Task: estimate the HSE06 ΔSCF on r2SCAN+rVV10 geometries result for a surface Hf atom (bonded to 6 O, and to O of the adsorbate; 1.1 Å below the adsorbate-free surface's top heavy atom) beside intact adsorbed iPrOH on hydroxylated m-HfO2(001) slab with 7.6 bridge-bonded OH per nm² of surface (surface coverage 0.95 nm⁻²) (remark: its lab check passed, but had no case like this; its calibration, in a metal, may not carry over; less sure for a transition metal in a compound).
Answer: core-level Hf 4f7/2 binding energy (from the vacuum level of the adsorbate-free surface, calibrated to one measured line) 21.44 eV